When Fe on In's site in zinc-blende InP (F-43m) (charge -1, 4 unpaired electrons) is calculated with DFT-r2SCAN, the Fe–P interatomic distance (4 closest P neighbours) is 2.38 Å and the Fe–P stretching force constant for the 4 nearest P neighbors is 4.4 eV/Å².